First-principles data

[hybrid DFT (HSE06)] EuAl2CmO6 (space group #44): calculated least direct gap = 2.28 eV